First-principles data

pyridine adsorbed on amorphous SiO2 with 2.1 OSiMe3 and 2.1 OH per nm², coverage 0.69 per nm², intact; r²SCAN+rVV10 (remark: distant slab atoms move, so it may depend on the cell's size; one small patch, and a learned potential made the glass; the surface is metastable, as it has a lower form); surface distortion energy 0.28 eV; energy cost of distorting the adsorbate from its free geometry to its adsorbed geometry 0.01 eV; interaction energy between the deformed adsorbate and the deformed surface -1.10 eV; adsorption energy contribution from nonlocal vdW correlation -0.38 eV